Computed values

PbHg2ZnTe4 [#1] | MACE-MPA-0 (machine-learned potential) | formation energy: -0.25 eV per atom
Hf6BiSb [#187] | DFT (PBE) | formation energy: -0.10 eV per atom